Calculated properties

Q: What does PET-OMat-S (machine-learned potential) give for the Au_Sc^{0} defect in ScAuGe in P63mc (36-atom supercell, referenced to the pure elements)?
A: The formation enthalpy is 2.82 eV.

Q: What does PBE give for the Ga_i^{0} defect in ordered PtIn1.5Ga0.5 in P-4m2 (24-atom supercell, referenced to the pure elements)?
A: The formation enthalpy is 1.11 eV.